Computed values

crystal; space group; case; theory; electron affinity [eV]; lab value
zinc-blende GaN; F-43m; (110) surface, 11.3 Å film; r²SCAN; 3.99; GaN (wurtzite, P63mc): electron affinity = 4.1 eV (298 K)